Q: What does PET-OMat-S (machine-learned potential) give for AgNiTi2 (space group Fm-3m, #225)?
A: The elastic constant C11 is 122.5 GPa, the elastic constant C12 is 126.3 GPa and the elastic constant C44 is 30.29 GPa.

Task: estimate the PET-OMAD-S (machine-learned potential) result for Mg2PtSi2 (space group P4/mbm).
Answer: elastic constant C11 137.8 GPa, elastic constant C12 198.9 GPa, elastic constant C13 39.14 GPa, elastic constant C33 144.7 GPa and elastic constant C44 18.28 GPa

Task: estimate the PET-MAD-S 1.6 (machine-learned potential) result for AlGa2La (space group P-3m1, #164) (remark: doubtful: the cell is unstable against strain in DFT).
Answer: elastic constant C11 118.6 GPa, elastic constant C12 34.54 GPa, elastic constant C13 46.82 GPa, elastic constant C33 116.3 GPa and elastic constant C44 -426.8 GPa

Task: estimate the PBEsol result for LaInN (space group P4/nmm).
Answer: elastic constant C11 37.19 GPa, elastic constant C12 46.47 GPa, elastic constant C13 16.44 GPa, elastic constant C33 25.08 GPa, elastic constant C44 2.89 GPa and Drude plasma energy (mean over directions) 4.072 eV

Task: estimate the PBEsol result for VIr2Ga (space group Fm-3m) (remark: doubtful: the cell is unstable against strain in DFT).
Answer: elastic constant C11 151.8 GPa, elastic constant C12 316.4 GPa and elastic constant C44 99.72 GPa

Task: estimate the PET-MAD-S 1.6 (machine-learned potential) result for AgCs2I6La (space group P-3m1, #164).
Answer: elastic constant C11 20.05 GPa, elastic constant C12 7.59 GPa, elastic constant C13 4.65 GPa, elastic constant C33 23.13 GPa and elastic constant C44 0.28 GPa

Q: What does PET-OMAD-S (machine-learned potential) give for AuIn2Cu2Sb (space group R-3m)?
A: The elastic constant C11 is 88.99 GPa, the elastic constant C12 is 94.90 GPa, the elastic constant C13 is 70.05 GPa, the elastic constant C33 is 82.46 GPa and the elastic constant C44 is 18.60 GPa.

Task: estimate the HSE06 result for MnFeAl (space group P4/nmm) (remark: doubtful).
Answer: elastic constant C11 121.5 GPa, elastic constant C12 39.77 GPa, elastic constant C13 18.31 GPa, elastic constant C33 9.99 GPa and elastic constant C44 98.37 GPa

Q: What does PBEsol give for BeHg4S3Te2 (space group R3m, #160) (remark: doubtful: the cell is unstable against strain in DFT)?
A: The elastic constant C11 is -24.16 GPa, the elastic constant C12 is 130.2 GPa, the elastic constant C13 is 41.74 GPa, the elastic constant C33 is 100.7 GPa and the elastic constant C44 is 11.71 GPa.

Task: estimate the SevenNet-0 (machine-learned potential) result for VPt2Al (space group Fm-3m) (remark: doubtful: the cell is unstable against strain in DFT).
Answer: elastic constant C11 112.7 GPa, elastic constant C12 204.3 GPa and elastic constant C44 -523.2 GPa

Q: What does rigid-ion Morse (force field) give for MgO2Sr (space group P4/nmm, #129) (remark: doubtful: the cell is unstable against strain in DFT)?
A: The elastic constant C11 is -113.7 GPa, the elastic constant C12 is 370.9 GPa, the elastic constant C13 is 34.70 GPa, the elastic constant C33 is 166.8 GPa and the elastic constant C44 is 27.30 GPa.

Q: What does PET-OMat-S (machine-learned potential) give for AuGa4Ru2 (space group I4/mmm, #139)?
A: The elastic constant C11 is 134.7 GPa, the elastic constant C12 is 153.1 GPa, the elastic constant C13 is 98.79 GPa, the elastic constant C33 is 224.3 GPa and the elastic constant C44 is 55.03 GPa.

Q: What does PET-OMat-S (machine-learned potential) give for AuPdTi2 (space group Fm-3m, #225) (remark: doubtful: the cell is unstable against strain in DFT)?
A: The elastic constant C11 is 123.9 GPa, the elastic constant C12 is 144.9 GPa and the elastic constant C44 is 44.71 GPa.

Task: estimate the PET-MAD-S 1.6 (machine-learned potential) result for In4GaNSb4 (space group R3m).
Answer: elastic constant C11 46.72 GPa, elastic constant C12 57.52 GPa, elastic constant C13 31.54 GPa, elastic constant C33 99.58 GPa and elastic constant C44 14.80 GPa

Q: What does MACE-MPA-0 (machine-learned potential) give for Al2NiRu (space group I-4m2, #119) (remark: doubtful: the cell is unstable against strain in DFT)?
A: The elastic constant C11 is 186.3 GPa, the elastic constant C12 is 245.5 GPa, the elastic constant C13 is 120.8 GPa, the elastic constant C33 is 266.1 GPa and the elastic constant C44 is 72.98 GPa.

Q: What does PET-OMat-S (machine-learned potential) give for CZn3 (space group R-3m, #166)?
A: The elastic constant C11 is 94.97 GPa, the elastic constant C12 is 32.35 GPa, the elastic constant C13 is 32.98 GPa, the elastic constant C33 is 73.07 GPa and the elastic constant C44 is -2.32 GPa.

Task: estimate the SevenNet-0 (machine-learned potential) result for SrPdO3 (space group P63mc).
Answer: elastic constant C11 86.80 GPa, elastic constant C12 32.61 GPa, elastic constant C13 17.18 GPa, elastic constant C33 82.42 GPa and elastic constant C44 -3.37 GPa

Task: estimate the PET-MAD-S 1.6 (machine-learned potential) result for Ga4AlN2Sb3 (space group R3m).
Answer: elastic constant C11 49.29 GPa, elastic constant C12 75.14 GPa, elastic constant C13 48.16 GPa, elastic constant C33 138.5 GPa and elastic constant C44 26.70 GPa

Q: What does MACE-MPA-0 (machine-learned potential) give for TeV3 (space group Pm-3m, #221)?
A: The elastic constant C11 is 125.5 GPa, the elastic constant C12 is 159.4 GPa and the elastic constant C44 is 58.10 GPa.

Task: estimate the SevenNet-l3i5 (machine-learned potential) result for Co2GaY3 (space group P4/mmm, #123).
Answer: elastic constant C11 130.0 GPa, elastic constant C12 59.89 GPa, elastic constant C13 66.38 GPa, elastic constant C33 105.5 GPa and elastic constant C44 -2.78 GPa

Task: estimate the PBEsol result for ordered Na0.5K0.5H (space group R3m, #160) (remark: doubtful: the cell is unstable against strain in DFT).
Answer: elastic constant C11 32.46 GPa, elastic constant C12 12.61 GPa, elastic constant C13 1.71 GPa, elastic constant C33 61.05 GPa and elastic constant C44 -7.62 GPa

Task: estimate the SevenNet-l3i5 (machine-learned potential) result for La2OPt2Y2 (space group I4/mmm, #139).
Answer: elastic constant C11 99.25 GPa, elastic constant C12 69.60 GPa, elastic constant C13 66.86 GPa, elastic constant C33 117.5 GPa and elastic constant C44 -67.26 GPa

Task: estimate the SOGGA result for potassium hexachlorostannate (K2SnCl6) (space group P-3m1, #164).
Answer: elastic constant C11 31.02 GPa, elastic constant C12 10.10 GPa, elastic constant C13 0.77 GPa, elastic constant C33 8.25 GPa, elastic constant C44 -1.59 GPa and highest zone-centre vibration of the computed cell 303.4 cm⁻¹

Q: What does PET-MAD-S 1.6 (machine-learned potential) give for CsORb (space group F-43m, #216)?
A: The elastic constant C11 is 65.51 GPa, the elastic constant C12 is 4.36 GPa and the elastic constant C44 is -0.80 GPa.

Task: estimate the PBEsol result for C4Si3Zr (space group P-4m2, #115) (remark: doubtful: the cell is unstable against strain in DFT).
Answer: elastic constant C11 403.3 GPa, elastic constant C12 40.18 GPa, elastic constant C13 131.4 GPa, elastic constant C33 330.1 GPa and elastic constant C44 -61.73 GPa

Task: estimate the PET-OMAD-S (machine-learned potential) result for La4Sc2O9 (space group P3m1) (remark: doubtful: it relaxed to a cell whose proportions differ from the given one's by over 8%).
Answer: elastic constant C11 134.6 GPa, elastic constant C12 137.9 GPa, elastic constant C13 100.4 GPa, elastic constant C33 141.1 GPa and elastic constant C44 38.60 GPa

Q: What does PBEsol give for LaNb2O8Sc (space group I-4, #82) (remark: doubtful: the cell is unstable against strain in DFT)?
A: The elastic constant C11 is 223.9 GPa, the elastic constant C12 is 133.4 GPa, the elastic constant C13 is 81.46 GPa, the elastic constant C33 is 184.1 GPa and the elastic constant C44 is 18.32 GPa.

Task: estimate the PET-OMAD-S (machine-learned potential) result for AgAu3Zr2 (space group P4/mmm, #123) (remark: doubtful: the cell is unstable against strain in DFT).
Answer: elastic constant C11 120.8 GPa, elastic constant C12 132.4 GPa, elastic constant C13 136.0 GPa, elastic constant C33 136.1 GPa and elastic constant C44 56.06 GPa

Q: What does HSE06 give for SrLaPt2Zn2 (space group P-3m1)?
A: The elastic constant C11 is 96.74 GPa, the elastic constant C12 is 102.5 GPa, the elastic constant C13 is 43.21 GPa, the elastic constant C33 is 66.47 GPa and the elastic constant C44 is 19.85 GPa.

Task: estimate the MACE-MPA-0 (machine-learned potential) result for ordered Cs0.8Li0.2I (space group R-3m, #166).
Answer: elastic constant C11 5.62 GPa, elastic constant C12 13.07 GPa, elastic constant C13 8.37 GPa, elastic constant C33 18.12 GPa and elastic constant C44 6.97 GPa

Task: estimate the PET-OMat-S (machine-learned potential) result for K3Se4V (space group I-43m, #217).
Answer: elastic constant C11 33.44 GPa, elastic constant C12 5.30 GPa and elastic constant C44 -2.77 GPa

Q: What does PET-OMat-S (machine-learned potential) give for AlLaRu2Ge2 (space group P4mm)?
A: The elastic constant C11 is 188.8 GPa, the elastic constant C12 is 66.10 GPa, the elastic constant C13 is 43.93 GPa, the elastic constant C33 is 90.61 GPa and the elastic constant C44 is -15.27 GPa.